Computed values

| Formula | Case | Theory | Remark | 0 K thermochemical threshold energy [eV] |
|---|---|---|---|---|
| gas-phase dissociative electron attachment e⁻ + AgCl(CNMe) → AgCl + CNMe⁻ (as loosely held pieces) | CNMe: methyl isocyanide | r2SCAN-D4//ωB97X-D3(BJ) | not checked against measurements | 1.96 |